Computed values

* H at the Σ5 (001) twist grain boundary in fcc Ir, interstitial, 1.35 solute atoms per nm²: r2SCAN + Landauer transport (remark: this method missed its lab check on pure metals' clean boundaries; may not be converged) ΔγGB (specific resistance change from the clean GB) 0.013 fΩ m², resistance–area product (RA) 0.617 fΩ m², ⟨R⟩, average electron reflection probability 55.6 %, Landauer conductance per unit area 0.9005 ×10¹⁵ S/m²
* bcc W Σ3 (112)[1-10] coherent twin boundary with N at the boundary, interstitial, 8.13 solute atoms per nm²: r2SCAN + Landauer transport (remark: this method missed its lab check on pure metals' clean boundaries; may not be converged) ΔγGB (specific resistance change from the clean GB) 0.413 fΩ m², resistance–area product (RA) 1.41 fΩ m², ⟨R⟩, average electron reflection probability 54.1 %, Landauer conductance per unit area 0.3844 ×10¹⁵ S/m²
* Sc at the Σ9 (221)[1-10] symmetric tilt grain boundary in bcc Mo, substituting for Mo, 3.36 solute atoms per nm²: LAK + Landauer transport (remark: the same calculation in r2SCAN missed its lab check on pure metals' clean boundaries; may not be converged) ΔγGB (specific resistance change from the clean GB) 0.176 fΩ m², resistance–area product (RA) 1.12 fΩ m², ⟨R⟩, average electron reflection probability 56.3 %, Landauer conductance per unit area 0.5026 ×10¹⁵ S/m²
* Si at the symmetric Σ9 (114)[1-10] tilt GB in Rh (fcc), substituting for Rh, 0.82 solute atoms per nm²: r2SCAN + Landauer transport (remark: this method missed its lab check on pure metals' clean boundaries; may not be converged) ΔγGB (specific resistance change from the clean GB) 0.013 fΩ m², resistance–area product (RA) 0.423 fΩ m², ⟨R⟩, average electron reflection probability 50.1 %, Landauer conductance per unit area 1.185 ×10¹⁵ S/m²
* Mg at the interface of a Σ13 (431)[-111] symmetric tilt bicrystal of fcc Cu, substituting for Cu, 3.07 solute atoms per nm²: r2SCAN + Landauer transport (remark: this method missed its lab check on pure metals' clean boundaries; may not be converged) ΔγGB (specific resistance change from the clean GB) 0.001 fΩ m², resistance–area product (RA) 0.142 fΩ m², ⟨R⟩, average electron reflection probability 14.1 %, Landauer conductance per unit area 0.9928 ×10¹⁵ S/m²
* Cl solute at the (11-24)[1-100] STGB in hcp Ru, substituting for Ru, 1.55 solute atoms per nm²: r2SCAN + Landauer transport (remark: this method missed its lab check on pure metals' clean boundaries; may not be converged) ΔγGB (specific resistance change from the clean GB) 0.036 fΩ m², resistance–area product (RA) 0.779 fΩ m², ⟨R⟩, average electron reflection probability 57.9 %, Landauer conductance per unit area 0.7429 ×10¹⁵ S/m²
* Ru substituting for Al at the Σ3 (111)[1-10] symmetric tilt grain boundary in CsCl-type NiAl, 3.52 solute atoms per nm²: LAK + Landauer transport (remark: the same calculation in r2SCAN missed its lab check on pure metals' clean boundaries; may not be converged) ΔγGB (specific resistance change from the clean GB) 0.178 fΩ m², resistance–area product (RA) 0.896 fΩ m², ⟨R⟩, average electron reflection probability 49.1 %, Landauer conductance per unit area 0.5483 ×10¹⁵ S/m²
* Ti substituting for Ni at the (011) twin boundary in MnP-type NiSi, 1.51 solute atoms per nm²: PBEsol + Landauer transport (remark: the same calculation in r2SCAN missed its lab check on pure metals' clean boundaries; may not be converged) ΔγGB (specific resistance change from the clean GB) 0.11 fΩ m², resistance–area product (RA) 1.89 fΩ m², ⟨R⟩, average electron reflection probability 51.9 %, Landauer conductance per unit area 0.2741 ×10¹⁵ S/m²